{"formula": "Rb3TbY2Te6", "sg": "C2/m, #12", "xc": "r2SCAN+rVV10 shifted to the HSE06 gap", "n(0)": 2.45, "high-frequency dielectric constant ε∞": 6.02, "real part of the complex refractive index at 589 nm": 2.73, "birefringence in the long-wavelength limit": 0.142, "birefringence at a wavelength of 589 nm": 0.253, "E_onset (direct absorption, α = 1/μm) [eV]": 2.93}
{"formula": "CeIr2Zn20", "sg": "Fd-3m", "xc": "DFT (r2SCAN)", "μ0M [T]": 0.028, "DOS spin polarization at EF [%]": 38}
{"formula": "hafnium pyrophosphate (HfP2O7)", "sg": "P-1, #2", "xc": "DFT (r2SCAN)", "E_hull [meV per atom]": 17, "energy of cohesion [eV/atom]": 6.17, "density [g/cm³]": 4.02, "formation enthalpy with spin-orbit coupling [eV/atom]": -2.867, "measured": "HfP2O7 (Pa-3): density = 4.278 g/cm³ (X-ray)"}
{"formula": "BaPt2Zn3", "sg": "Cmcm", "xc": "DFT (r2SCAN)", "average Bader volume per Ba atom [Å3]": 26.5, "average Bader volume per Pt atom [Å3]": 23.2, "average Bader volume per Zn atom [Å3]": 15.3}
{"formula": "Ti3PtN", "sg": "R-3c", "xc": "DFT (r2SCAN)", "occupation n_3d per Ti atom": 2.7, "centre of gravity of the occupied Ti 3d states with respect to the Fermi energy [eV]": -2.49, "occupation n_5d per Pt atom": 8.8, "centre of gravity of the occupied Pt 5d states with respect to the Fermi energy [eV]": -4.08, "occupation n_2p per N atom": 4.2, "centre of gravity of the occupied N 2p states with respect to the Fermi energy [eV]": -5.56}
{"formula": "Cu2BeSiSe4", "sg": "I-42m, #121", "xc": "r2SCAN with spin–orbit coupling", "r²SCAN bandgap including SOC [eV]": 0.95}
{"formula": "Sr3Si2", "sg": "P4/mbm, #127", "xc": "DFT (r2SCAN)", "average Bader volume per Sr atom [Å3]": 23.8, "average Bader volume per Si atom [Å3]": 41.0}
{"formula": "LiCa2Pd3", "sg": "R-3m", "xc": "DFT (r2SCAN)", "CIELAB lightness L*": 76, "a*": -1, "yellowness (b*)": 0.00, "colour coordinate C* (CIELAB)": 1}
{"formula": "Sc3CS2", "sg": "C2/m", "xc": "DFT (r2SCAN)", "Sc 3d projected DOS at the Fermi level (states/eV per Sc atom)": 0.53, "C 2p projected DOS at the Fermi level (states/eV per C atom)": 0.059, "S 3p projected DOS at the Fermi level (states/eV per S atom)": 0.049}
{"formula": "BaCo2P2", "sg": "I4/mmm, #139", "xc": "DFT (r2SCAN)", "ωp [eV]": 4.23, "root-mean-square Fermi velocity [×10⁵ m/s]": 5.05, "figure of merit ρ0λ [×10⁻¹⁶ Ω m²]": 14.7, "minimum plasma frequency [eV]": 2.52, "highest plasma frequency ωp in any direction [eV]": 4.86, "product of bulk resistivity and mean free path (ρ0λ) along the optimal axis [×10⁻¹⁶ Ω m²]": 11.1}
{"formula": "triiron tetraselenide (Fe3Se4)", "sg": "P-1, #2", "xc": "DFT (r2SCAN)", "Fe 3d projected DOS at the Fermi level (states/eV per Fe atom)": 0.35, "Se 4p projected DOS at the Fermi level (states/eV per Se atom)": 0.26}
{"formula": "BaF4", "sg": "R-3m, #166", "xc": "r2SCAN shifted to the HSE06 gap", "RI at 589 nm (polarization ⊥ c)": 1.51, "nc(589 nm)": 3.77}
{"formula": "NbPt12Sn3", "sg": "P4/mmm, #123", "xc": "DFT (r2SCAN)", "mean interband ε″ (800–2500 nm)": 26}
{"formula": "C5H4MgN2O5", "sg": "P21, #4", "xc": "r2SCAN+rVV10", "C44 [GPa]": 18.7, "C55 [GPa]": 21.3, "C66 [GPa]": 20.4, "C15 [GPa]": -8.1, "C25 [GPa]": -5.1, "C35 [GPa]": -4.1}
{"formula": "ZrAg2", "sg": "I4/mmm, #139", "xc": "DFT (r2SCAN)", "remark": "elastically unstable", "density [g/cm³]": 8.99}
{"formula": "La5PtGa2", "sg": "Pbam", "xc": "DFT (r2SCAN)", "occupation n_5d per La atom": 2.1, "centre of gravity of the occupied La 5d states with respect to the Fermi energy [eV]": -1.56, "occupation n_4f per La atom": 0.1, "centre of gravity of the occupied La 4f states with respect to the Fermi energy [eV]": -1.35, "occupation n_5d per Pt atom": 8.8, "centre of gravity of the occupied Pt 5d states with respect to the Fermi energy [eV]": -3.89}